{"formula": "Cs2KRbAu2P2", "sg": "Pm", "case": "at 2 GPa", "xc": "hybrid DFT (HSE06)", "distance from P to its farthest first-shell neighbor [Å]": 2.397, "volume strain ε_V [%]": -8.294}
{"formula": "AlGa4P4Sb", "sg": "Imm2", "case": "-2% (001) biaxial strain", "xc": "hybrid DFT (HSE06)", "distance from P to its farthest first-shell neighbor [Å]": 2.379, "relative change in the (001) interplanar spacing [%]": 1.734}